compound & space group & system & functional & ∫(ρ↑ − ρ↓) dV over the atom's Voronoi cell [electrons] \\
\hline
monoclinic HfO2 & - & nearest-neighbor Nb_Hf–Zr_Hf pair, charge 0, spin 1/2, about C1 symmetry, nucleus: Hf with 7 O at 2.04 to 2.24 Å, 3.41 Å from the atom with the most spin & DD-PBE0 on HSE06 geometries & 0.006 \\
4H-SiC & P6_3mc, #186 & nearest-neighbor As_Si–Cl_C pair, 4H polytype, charge -1, spin 1/2, on the hexagonal site of C and the hexagonal site of Si, about C1 symmetry, nucleus: C with 4 Si at 1.88 to 1.89 Å, 4.42 Å from the atom with the most spin & r2SCAN on HSE06 geometries & 0.014 \\